Calculated properties

r2SCAN + SOC gives LaAcH6 (R-3m) a valence spin splitting of 0.00 meV, a valence spin splitting coefficient α of 0.00 eV Å, a conduction spin splitting of 0.00 meV and a conduction spin splitting coefficient α of 0.00 eV Å.

r2SCAN+rVV10 predicts that ErRbTe<sub>4</sub> (P4/nbm) has a volume of 34.5 Å³ per atom.

HSE predicts that GeSeY (P4/nmm) has a calculated band gap of 0.00 eV.

r²SCAN predicts that ruthenium-99 Mössbauer spectra of Ru<sub>4</sub>ThY<sub>3</sub> (R-3m) has a mean isomer shift against Ru metal of -0.21 mm/s.